Calculated properties

Crystal & Space group & System & Theory & Remark & A_iso(⁵⁹Co) [MHz] & Axial part (A∥ − A_iso)/2 of the ⁵⁹Co hyperfine coupling [MHz] \\
\hline
monoclinic hafnium dioxide & - & Co in an interstitial position, charge +3, spin 1, about Ci symmetry, nucleus: Co with 4 O at 1.82 to 1.84 Å and 2 Hf at 2.59 Å, part of the defect and with the most spin & PBEsol on HSE06 geometries & transition-metal guests' couplings missed their lab check; another electronic state than HSE06's; the orbital term is left out, and may be large & 99.1 & -12.8 \\
beta-gallia & - & Co dopant on a Ga site, charge -1, spin 3/2, on the Ga site with 6 O at a mean 2.00 Å, about Cs symmetry, nucleus: Co with 6 O at 2.00 to 2.18 Å, part of the defect and with the most spin & DD-PBE0 on HSE06 geometries & transition-metal guests' couplings missed their lab check; the orbital term is left out, and may be large & -172 & -25.1 \\
4H-carborundum & - & Co dopant on a Si site, 4H polytype, charge -2, spin 3/2, on the hexagonal site of Si, about C3v symmetry, nucleus: Co with 4 C at 2.02 to 2.03 Å, part of the defect and with the most spin & PBEsol on HSE06 geometries & transition-metal guests' couplings missed their lab check; the orbital term is left out, and may be large & -57.1 & -0.93 \\
monoclinic InGaZnO4 (indium gallium zinc oxide) & P2/m & Co dopant on a Ga site, Ga and Zn ordered in rows, charge +1, spin 3/2, about Cs symmetry, nucleus: Co with 5 O at 1.84 to 1.96 Å, part of the defect and with the most spin & r2SCAN on HSE06 geometries & transition-metal guests' couplings missed their lab check; the ground state is unsure; the orbital term is left out, and may be large; in a test radical the isotropic part was over 25% off the all-electron value & -118 & 68.9 \\
diamond cubic Si & Fd-3m & Co on Si's site, charge -2, spin 3/2, about Td symmetry, nucleus: Co with 4 Si at 2.31 Å, part of the defect and with the most spin & HSE06 & transition-metal guests' couplings missed their lab check; sensitive to the k-mesh; the orbital term is left out, and may be large & -63.4 & 0.00 \\
GaN (gallium(III) nitride) & - & Co in an interstitial position, charge +2, spin 3/2, about C3v symmetry, nucleus: Co with 3 N at 2.04 Å and 6 Ga at 2.32 to 2.58 Å, part of the defect and with the most spin & DD-PBE0 on HSE06 geometries & transition-metal guests' couplings missed their lab check; the orbital term is left out, and may be large & -127 & 17.1 \\
ZnO (zinc(II) oxide) & - & Co dopant on a Zn site, charge +1, spin 2, about Cs symmetry, nucleus: Co with 4 O at 1.86 to 1.89 Å, part of the defect and with the most spin & DD-PBE0 on HSE06 geometries & transition-metal guests' couplings missed their lab check; the orbital term is left out, and may be large & -157 & 45.5 \\